{"compound": "Sn3SiGeC3", "space_group": "P3m1", "system": "sheet, 1 layer", "method": "PET-MAD-S 1.6 (machine-learned potential)", "remark": "doubtful: it includes the strain energy of another functional's geometry", "cleavage energy [J/m²]": 0.18}
{"compound": "tetra-auricupride (AuCu)", "system": "(110) surface, 8.1 Å film", "method": "DFT-PBE", "density of states within about 0.2 eV of the Fermi level [states/eV per atom]": 0.317}
{"compound": "CdHg2S3", "space_group": "Cmc21", "method": "Stillinger-Weber (force field)", "transverse speed of sound in a polycrystal [km/s]": 2.086, "elastic Debye temperature [K]": 237.4}
{"compound": "Th4O4Se3S", "space_group": "I4mm", "method": "HSE03", "remark": "doubtful: it includes the strain energy of another functional's geometry", "energy of mixing from ThOSe and ThOS in the P4/nmm structure [meV/atom]": 7.684}
{"compound": "AgCuNiSn", "space_group": "Pmn21", "method": "DFT-PBE", "volume [Å³ per atom]": 15.5}
{"compound": "NaLiO8Cl2", "space_group": "Amm2", "method": "DFT-PBE", "remark": "doubtful", "lattice constant a [Å]": 6.982, "lattice constant c [Å]": 6.914, "mean distance from Na to its 8 nearest neighbours [Å]": 2.609}
{"compound": "MgZnO2", "space_group": "Amm2", "system": "neutral oxygen self-interstitial, under -0.5% of biaxial strain in the (10-10) plane, 32-atom cell", "method": "DFT-PBEsol", "largest shift of a host atom [Å]": 0.784}
{"compound": "AlCu", "system": "(11-20) film, about 8 Å thick, with Co for the outermost Al", "method": "DFT-PBEsol", "spin polarisation near the Fermi level [%]": -22.02, "largest spin moment on one atom [μB]": 0.746}
{"compound": "(010)-oriented Ta2VC3 surface", "space_group": "Immm", "system": "8.7 Å film", "method": "DFT-PBEsol", "work function [eV]": 3.83}
{"compound": "In6P3SbAs2", "space_group": "P31m", "system": "O substituting for P, 1 in 9", "method": "DFT-PBEsol", "lattice constant a [Å]": 7.362, "lattice constant c [Å]": 6.954, "mean distance from the doped site to its 4 nearest neighbours [Å]": 2.319, "change in volume per atom [%]": -2.033}
{"compound": "Fe2PtPd", "space_group": "Pmmm", "method": "DFT (LDA)", "magnetic moment [μB per atom]": 1.58}
{"compound": "matlockite-type PbFBr", "system": "chlorine substitutional on bromine, 1 in 8", "method": "MACE-MPA-0 (machine-learned potential)", "substitution energy [eV]": -0.30}
{"compound": "LiFe2ZnAs2", "space_group": "P4mm", "system": "indium substitutional on lithium, 1 in 4", "method": "DFT-PBE", "substitution energy [eV]": 1.67}
{"compound": "SnCuO2", "space_group": "P4mm", "system": "sheet, 1 layer", "method": "MACE-MPA-0 (machine-learned potential)", "remark": "doubtful: it includes the strain energy of another functional's geometry", "formation energy [eV per atom]": -0.96}
{"compound": "MnFeNi", "space_group": "P3m1", "method": "DFT-r2SCAN", "calculated band gap [eV]": 0.00}
{"compound": "ZrHf2TiO8", "space_group": "P-1", "method": "optB88-vdW", "formation energy [eV per atom]": -3.72}
{"compound": "Mg4ZnO5", "space_group": "Immm", "system": "(010) surface, 4.2 Å film", "method": "DFT-PBEsol", "ionization energy [eV]": 5.04}
{"compound": "InGaSeTe", "space_group": "P-6m2", "system": "sulfur substitutional on tellurium, 1 in 8", "method": "PBE+D3(BJ)", "calculated gap between filled and empty levels [eV]": 0.000}
{"compound": "(010)-oriented NbWMo surface", "space_group": "Fmm2", "system": "6.8 Å film", "method": "DFT-PBEsol", "density of states within about 0.2 eV of the Fermi level [states/eV per atom]": 1.021}
{"compound": "(11-20)-oriented Hg2SeTe surface", "space_group": "P3m1", "system": "6.7 Å film", "method": "PBE+D3(BJ)", "remark": "doubtful: it includes the strain energy of another functional's geometry", "surface energy [J/m²]": 0.25}
{"compound": "(11-20)-oriented hexagonal hafnium diboride surface", "system": "6.3 Å film", "measured": "HfB2 (P6/mmm): work function 3.6 eV (298 K)", "method": "DFT-PBEsol", "work function [eV]": 4.32}
{"compound": "(001)-oriented rock salt titanium nitride surface", "space_group": "Fm-3m", "system": "4.2 Å film", "method": "DFT-PBEsol", "density of states within about 0.2 eV of the Fermi level [states/eV per atom]": 0.516}
{"compound": "(110)-oriented sphalerite zinc telluride surface", "system": "13.1 Å film", "method": "DFT-PBE", "mean distance to the nearest neighbour [Å]": 2.638, "distance between the film's outermost nuclei [Å]": 11.31, "shortest distance between two atoms [Å]": 2.614}
{"compound": "Mg2SnBr6", "space_group": "C2/m", "system": "sheet, 2 layers", "method": "PBE+D3(BJ)", "ionization energy [eV]": 6.28}